Calculated properties

The (0001) facet of Cl3 Np1 (P63/m) (6.3 Å thin film) was studied in HSEsol, where its magnetic moment equals 1.0 μB per atom.
SrSnSe3 (C2) was studied in GGA-PBEsol, where its volume equals 31 Å³ per atom.
Within rVV10, Ga substituting for In in In2Bi2Se5 (P-3m1) (1 in 14) is found to have a substitution energy of 0.0 eV.
The (100) facet of Ag2 Cu1 In1 Se4 (I-42m) (3.6 Å thin film) was studied in r2SCAN+SOC, where its calculated band gap equals 0.3 eV.
Nb6 Pb1 Sn1 (Pm-3) was studied in PET-OMat-S (machine-learned potential), where its volume equals 19 Å³ per atom.
Within r²SCAN, the (11-20) surface of SrMgAgZn (R3m) (4.7 Å film) is found to have a surface energy of 0.7 J/m².
A platinum substitutional on gold in Au1 Ge1 La1 Zn2 (I4mm) (1-in-5 replacement) was studied in optB88-vdW (remark: doubtful: it includes the strain energy of another functional's geometry), where its substitution energy equals -0.7 eV.
The (100) facet of Br1 Eu1 H1 (P4/nmm) (8.1 Å thin film) was studied in GGA-PBEsol, where its ionization energy equals 2.5 eV.
A neutral oxygen interstitial in Ge1 I1 K1 O6 (P312) (27-atom supercell, elemental reference states) was studied in r²SCAN, where its formation energy equals 1.8 eV.
Within MACE-MPA-0 (machine-learned potential), a neutral Te vacancy (next to 2 Cd and 2 Zn) in Cd3ZnSe2Te2 (Pmm2) (32-atom cell, from the pure elements) is found to have a formation energy of 2.3 eV.
Cl1 I2 Li2 Tl1 (I-42m) was studied in GGA-PBEsol (remark: doubtful), where its hole mass (harmonic mean over directions) equals 1.244 m_e.
Ca3 Ga2 Pt4 (C2/m) was studied in DFT-LDA (remark: doubtful), where its density of states within about 0.2 eV of the Fermi level equals 0.477 states/eV per atom.